Fe2Pt3Ni3 (space group C2/m) | GGA-PBE | magnetic moment per atom 1.06 μB/atom
B2 PdMn (space group Pm-3m) | GGA-PBEsol (remark: not the ground state) | magnetic moment per atom 2.23 μB/atom
Ba3MnNbO7 (space group Aea2) | r²SCAN | magnetic moment per atom 0.33 μB/atom
CoNi2RhAl4 (space group P4/mmm) | GGA-PBEsol | magnetic moment per atom 0.06 μB/atom